Simulation summary

## 4H-carborundum, N-for-C substitution neighboring a vacant Si site, polytype 4H, defect charge -1, total spin 1, occupying hexagonal carbon and quasicubic silicon lattice sites, point group close to Cs
PBEsol on HSE06 geometries results
spin population summed over all C atoms: 1.82 electrons
spin population summed over all N atoms: 0.00 electrons
spin population summed over all Si atoms: 0.17 electrons

## beta-Si3N4 [P63/m], C on Si's site next to a vacancy of N, charge 0, spin 1/2, on the N site with 3 Si at a mean 1.73 Å, about Cs symmetry
PBEsol on HSE06 geometries results
spin population summed over all C atoms: 0.55 electrons
spin population summed over all N atoms: 0.29 electrons
spin population summed over all Si atoms: 0.16 electrons